Calculated properties

r²SCAN on HSE06 geometries run on wurtzite ZnO, Mg–Li defect pair (Mg_{Zn}–Li_{Zn}), net charge 0, electron spin 1/2, roughly Cs local symmetry finished: total spin population on the Li atoms = 0.00 electrons, total spin population on the Mg atoms = 0.00 electrons, total spin population on the O atoms = 0.86 electrons, total spin population on the Zn atoms = 0.14 electrons